W₃C₂ (Cmcm)
functional: HISS
volume: 11.2 Å³/atom